Simulation summary

Formula & Symmetry & Method & Cell volume per atom [Å³ per atom] \\
\hline
trigonal GaBNP & P3m1, trigonal & r2SCAN & 12 \\